formula, case, functional, remark, "free surface segregation energy, bulk TiSi2 interstitial site → TiSi2 fracture surface (negative when surface-bound) [eV]"
interstitial B at the metastable form of the coincidence interface of C54 TiSi2(001) with N-terminated wurtzite AlN(000-1), "one solute atom per 0.79 nm², matched at 4:9 surface cells, rotated by 0.1°, AlN strained by 2.5% and 1.9%, with a the shortest axis and c the longest", DFT-r2SCAN, "not checked against measurements; an idealized interface, with no sites tried inside the AlN; the clean interface may be only metastable; may not be fully relaxed; the conductor would break within itself first; the fracture surfaces are metastable", -1.20